First-principles data

Crystal & Symmetry & System & Method & Result \\
\hline
ZnGeO3 ilmenite & - & iron incorporated on the germanium sublattice (Fe_Ge), 1 in 8 & rSCAN & net spin magnetic moment per cell 2 μB; largest local magnetic moment (spin contribution) 1.871 μB \\
GaAl3BAs5 & R3m & (11-20) surface, 7.8 Å film & DFT-HSE06 & surface energy per unit area 0.6 J m-2 \\
La2ScAlO6 & P21/c & Sr substituting for Sc, 1 in 4 & DFT-r2SCAN & a 5.614 angstrom; lattice parameter b 5.636 angstrom; lattice parameter c 9.678 angstrom; avg. dopant–NN distance (6 neighbors) 2.323 angstrom; relative change in volume per atom 4.044 % \\
rhombohedral Sc4Pt3Ag & R-3m, rhombohedral & neutral hydrogen at an interstitial site (H_i), 32-atom cell & r2SCAN+SOC & mean density of states in a window of roughly ±0.4 eV centred on EF 0.582 states/eV per atom \\